Calculated properties

formula	symmetry	system	functional	result
HfSiC2	P63mc	-	r2SCAN	calculated VBM–CBM gap 1.41 eV
Heusler Rh$_{2}$CuSn	Fm-3m, No. 225	+3.6% biaxial strain in the (001) plane	PBE	lowest optical phonon frequency at Γ (imaginary shown as negative) 132.6 cm^-1